Computed values

Within PBEsol, the (10-11) surface of Pd2NiSn4 in R-3m (3.6 Å film) is found to have a surface energy per unit area of 0.89 J/m^2.